## Ir3Co2Ti3 (No. 189), -3.6% [0001] uniaxial strain, lateral dimensions fixed
r2SCAN results
lowest ω_opt(Γ) (< 0 if imaginary): 88.82 cm^-1

## PdHf4 (No. 139), in the Ti4Pd lattice
OFR2 results
DOS near EF (about ±0.2 eV): 0.756 states/eV per atom